First-principles data

Within LDA, M'-yttrium tantalate in P2/c, No. 13 (biaxially strained by -0.75% in the (001) plane) is found to have a strain energy of 1.306 meV per atom and an average in-plane stress (σ$_{xx}$ + σ$_{yy}$)/2 (tensile > 0) of -2.417 GPa.